Simulation summary

Compound	Space group	Case	Theory	Remark	Result
ordered Ta0.5Nb0.5Sb	Imm2, orthorhombic	-	PBEsol	-	longest Nb–neighbour distance in the first coordination sphere 2.780 Å
NbMo3S8	Imm2, orthorhombic	-	PBE+D3(BJ)	-	longest Nb–neighbour distance in the first coordination sphere 2.443 Å
Zr2NbN3	Immm, orthorhombic	(001) biaxial strain, ε = -1.2%	PBE	-	longest Nb–neighbour distance in the first coordination sphere 2.278 Å; relative change in the (001) interplanar spacing 1.022 %
TaNb3C4	Pmmm	+1.5% uniaxial strain along [001]	r2SCAN	-	longest Nb–neighbour distance in the first coordination sphere 2.267 Å; average lateral strain -0.381 %
Hf2ZrNbO8	Amm2, orthorhombic	(010) biaxial strain, ε = -0.5%	PBEsol	-	longest Nb–neighbour distance in the first coordination sphere 2.315 Å; relative change in the (010) interplanar spacing 0.411 %
NbPt3S6Se2	P2/m, monoclinic	(100) biaxial strain, ε = -2%	PBE+D3(BJ)	-	longest Nb–neighbour distance in the first coordination sphere 2.479 Å; relative change in the (100) interplanar spacing 2.650 %
Al2TaNbS8	C2, monoclinic	(001) biaxial strain, ε = -3%	PBEsol	-	longest Nb–neighbour distance in the first coordination sphere 2.280 Å; relative change in the (001) interplanar spacing 2.617 %
R-diniobium pentoxide	-	-	PBE	doubtful: the pseudopotential, basis or grid may have caused an error	longest Nb–neighbour distance in the first coordination sphere 2.277 Å
HfNb7C2N6	Pmm2, orthorhombic	(100) biaxial strain, ε = -1.2%	r2SCAN	-	longest Nb–neighbour distance in the first coordination sphere 2.279 Å; relative change in the (100) interplanar spacing 0.449 %
YNbPtZn	Pm, monoclinic	(001) biaxial strain, ε = +0.5%	PBE	-	longest Nb–neighbour distance in the first coordination sphere 3.430 Å; relative change in the (001) interplanar spacing -0.556 %
NbW	Cmmm	-	PBE	-	longest Nb–neighbour distance in the first coordination sphere 2.812 Å
Nb2AsP	Cm	+1.6% uniaxial strain along [100]	PBE	-	longest Nb–neighbour distance in the first coordination sphere 2.656 Å; average lateral strain -0.418 %
NbW2Mo2	Fmmm, orthorhombic	(100) biaxial strain, ε = +2%	PBEsol	-	longest Nb–neighbour distance in the first coordination sphere 3.286 Å; relative change in the (100) interplanar spacing -1.404 %
VNbS4	Cmmm	at 8 GPa	PBEsol	-	longest Nb–neighbour distance in the first coordination sphere 2.416 Å; change in cell volume -5.940 %
NbVN2	Pmm2, orthorhombic	uniaxial [100] strain of -0.5%	PBEsol	-	longest Nb–neighbour distance in the first coordination sphere 2.238 Å; average lateral strain 0.109 %
LaLuTaNbO8	P2	+2% biaxial strain in the (010) plane	r2SCAN	-	longest Nb–neighbour distance in the first coordination sphere 1.976 Å; relative change in the (010) interplanar spacing -2.161 %
La3NbO7	Cmcm, orthorhombic	-	r2SCAN	-	longest Nb–neighbour distance in the first coordination sphere 2.006 Å
NbWMoSi6	Fmm2, orthorhombic	(001) biaxial strain, ε = +1.2%	r2SCAN	-	longest Nb–neighbour distance in the first coordination sphere 2.683 Å; relative change in the (001) interplanar spacing -0.379 %
ordered Ta1.5Nb0.5O5	Amm2, orthorhombic	under 1.5 GPa pressure	PBEsol	-	longest Nb–neighbour distance in the first coordination sphere 1.983 Å; change in cell volume -1.893 %
scandium orthoniobate	Cmmm, orthorhombic	(010) biaxial strain, ε = -2.4%	PBE	-	longest Nb–neighbour distance in the first coordination sphere 2.010 Å; relative change in the (010) interplanar spacing 1.142 %
Ta3Nb3C2N4	Cm	at 7.5 GPa	PBEsol	-	longest Nb–neighbour distance in the first coordination sphere 2.215 Å; change in cell volume -2.072 %
monoclinic AlNbO4	C2/m	+1.2% uniaxial strain along [100]	PBEsol	-	longest Nb–neighbour distance in the first coordination sphere 2.288 Å; average lateral strain -0.328 %
KCu2NbSe4	Ama2, orthorhombic	(001) biaxial strain, ε = -0.8%	PBE	-	longest Nb–neighbour distance in the first coordination sphere 2.473 Å; relative change in the (001) interplanar spacing 0.238 %
ordered Ta0.25Nb0.75N	Imm2, orthorhombic	(001) biaxial strain, ε = +2.4%	PBEsol	-	longest Nb–neighbour distance in the first coordination sphere 2.237 Å; relative change in the (001) interplanar spacing -1.497 %
TiNbSi4	F222, orthorhombic	(100) biaxial strain, ε = +1.5%	PBEsol	-	longest Nb–neighbour distance in the first coordination sphere 2.835 Å; relative change in the (100) interplanar spacing -0.516 %
Ta4NbN5	Amm2	-	PBEsol	-	longest Nb–neighbour distance in the first coordination sphere 2.234 Å
TaNbN2	Imm2	+3% biaxial strain in the (001) plane	PBEsol	-	longest Nb–neighbour distance in the first coordination sphere 2.270 Å; relative change in the (001) interplanar spacing -1.327 %
NbV2In	Ama2	-0.75% biaxial strain in the (001) plane	PBE	-	longest Nb–neighbour distance in the first coordination sphere 3.105 Å; relative change in the (001) interplanar spacing 0.896 %
ZrNbRu2Si2	Pm, monoclinic	uniaxial [100] strain of -1%	PBE	-	longest Nb–neighbour distance in the first coordination sphere 3.416 Å; average lateral strain 0.359 %
NbSn2	Fddd, orthorhombic	-	LDA	-	longest Nb–neighbour distance in the first coordination sphere 2.922 Å
NbMoO5	Amm2, orthorhombic	(001) biaxial strain, ε = -2.25%	PBEsol	-	longest Nb–neighbour distance in the first coordination sphere 1.999 Å; relative change in the (001) interplanar spacing 2.231 %
NbSiC2	Pm, monoclinic	(001) biaxial strain, ε = +3.6%	r2SCAN	-	longest Nb–neighbour distance in the first coordination sphere 2.378 Å; relative change in the (001) interplanar spacing -2.891 %